Calculated properties

Compound & Symmetry & Functional & Remark & Result \\
\hline
monoclinic Rb2Ti2O5 (rubidium dititanate) & C2/m & r2SCAN & - & volume 16.6 A^3/atom \\
orthorhombic Sn5Co6Sm3 & Immm & r2SCAN & 4f moments left out & fractional change in magnetic moment per fractional change in volume 1.13; B 95.8 GPa \\
CrRh3Se4 & P-43m & r2SCAN & - & net magnetic moment μ 0.00 μB/atom \\
trigonal Zn2Ni2Ca3P4 & P-3m1 & r2SCAN & - & fractional change in magnetic moment per fractional change in volume 0.68; B 82.8 GPa \\
orthorhombic AgPdLa2 & Amm2 & r2SCAN & - & mean La Bader volume 25.0 Å³; mean Pd Bader volume 29.9 Å³; mean Ag Bader volume 28.9 Å³ \\
monoclinic WSr2BaO6 & P21/c & r2SCAN & - & elastic modulus c44 41.8 GPa; elastic modulus c55 52.9 GPa; elastic modulus c66 39.0 GPa; elastic modulus c15 -1.9 GPa; elastic modulus c25 -10.2 GPa; elastic modulus c35 17.5 GPa \\
triclinic C32H30Ag2N4O8 & P-1 & r2SCAN+rVV10 & - & energy above the convex hull 186 meV/atom; energy of cohesion 5.04 eV atom⁻¹; ρ 1.97 g/cm3 \\
orthorhombic Al3Ru4Ge & Pmmm & r2SCAN & - & absorptive part of the interband relative permittivity at 3 eV 14; absorptive part of the interband relative permittivity at 5 eV 6.4 \\
orthorhombic SrBaPH & Amm2 & HSE06 & - & theoretical band gap Eg 1.83 eV \\
FePd5Au4 & P4/mmm & r2SCAN & - & density of states at the Fermi level with spin-orbit coupling 0.52 per eV per atom \\
rhombohedral NiMgCa6 & R-3m & r2SCAN & - & modulus of elasticity in shear 6.5 GPa; Young modulus 17.4 GPa; Poisson's ratio σ 0.35; ρ 1.83 g/cm3; B 19.5 GPa; universal elastic anisotropy index 4.1 \\
triclinic NbLi8O6 & P-1 & HSE06 & - & theoretical direct band gap 2.04 eV \\
C8H12BClN4Se2Zn & P-1 & r2SCAN+rVV10 & - & volume 11.0 A^3/atom \\
tetragonal Rh2MoZr3 & P4/mmm & r2SCAN & - & absorption cross section per unit volume of a small sphere in water from 400 to 700 nm 13 μm²/μm³; absorption cross section per unit volume of a small sphere in water from 700 to 1350 nm 4.6 μm²/μm³ \\
Pd2Pt3Cu3 & C2/m & r2SCAN & - & theoretical band gap Eg 0.00 eV \\
tetragonal Pd3MnTi4 & P4/mmm & r2SCAN & - & dNN(Ti–Mn) 2.53 Å; dNN(Ti–Pd) 2.73 Å \\